Crystal  Method  Result
P_Si in the film at the a-Ti₀.₅₀(Si,Ge)0.50/Si₀.₅Ge₀.₅ interface (sample 11, site 1, coordination: 2 Ge, 2 Si)  r2SCAN (our DFT code, on VASP's structure)  bulk-to-site segregation energy -1.04 eV; change in electron Schottky barrier height -0.114 eV
As-doped a-Ti₀.₆₂(Si,Ge)0.38/Si₀.₅Ge₀.₅ contact sample 3 (dopant on Si site 1, plane 2, coordination: 1 Ge + 3 Si)  r2SCAN (VASP, relaxed)  bulk-to-site segregation energy -0.883 eV; change in electron Schottky barrier height -0.196 eV; volume increase due to the dopant 2.25 Å3
atom of selenium inserted among 1 Ti and 6 Si neighbours in a void of the amorphous Ti₀.₅₀Si₀.₅₀ contact film on Si (sample no. 22, site no. 3)  PET-MAD (a learned potential, unrelaxed)  bulk-to-site segregation energy 1.99 eV
Sn_Si at the a-Ti₀.₅₀Si₀.₅₀/Si contact (plane 3, site 1, 4 Si neighbours, sample 3)  HSE06 + spin-orbit coupling  bulk-to-site segregation energy 0.109 eV; change in electron Schottky barrier height -0.0486 eV
interstitial boron occupying a film void with no near neighbours (site 1) in model 3 of the amorphous Hf₀.₅₀Si₀.₅₀-on-silicon contact  PET-MAD (a learned potential, unrelaxed)  bulk-to-site segregation energy 1.47 eV
S for Si in the film (site 1, with 4 Ti and 3 Si as neighbours) at a contact of amorphous Ti0.50Si0.50 on Si, wide sample 1  HSE06 + spin-orbit coupling  bulk-to-site segregation energy -2.37 eV; change in electron Schottky barrier height 0.0897 eV
amorphous Ti₀.₅₀(Si,Ge)0.50 contact to Si₀.₅Ge₀.₅ with Ge replaced by Ga at film site 6 (neighbouring atoms 7 Ti, 1 Ge and 1 Si, sample 4)  PET-MAD (a learned potential, unrelaxed)  bulk-to-site segregation energy 0.179 eV
B for Si in plane 4 (site 1, with 4 Si as neighbours) at a contact of amorphous Ti0.50Si0.50 on Si, sample 26  r2SCAN (VASP, relaxed)  bulk-to-site segregation energy -0.759 eV; change in electron Schottky barrier height 0.537 eV; volume increase due to the dopant -11.7 Å3